Calculated properties

Q: What does r²SCAN+rVV10 give for a random solid solution of Mn0.75Mg0.25Se in F-43m, No. 216?
A: The mean abs. μ_spin in Mn spheres is 4.24 μB.